First-principles data

compound	symmetry	theory	mass per unit volume [g cm⁻³]	energy above the convex hull of competing phases [meV per atom]	energy of cohesion [eV per atom]
AgIn₃Sb₂Te₂	P-4m2	r2SCAN+rVV10	5.78	12	2.95